We ran HSE06 on interstitial H near the HfO₂/GaAs(001) interface, the GaAs being Ga-terminated (5.4 Å into the GaAs from interface 2, the lower cation-terminated (001) face of GaAs against HfO2, bonded to 1 As + 1 Ga at charge +1, bonded to 1 Ga at charge -1, Fermi level at the VBM of GaAs, against H2 molecules) (remark: one site in one model; its depth differs with its charge; not checked against measurements) and found that its formation energy of the defect with charge q = -1 is 2.41 eV.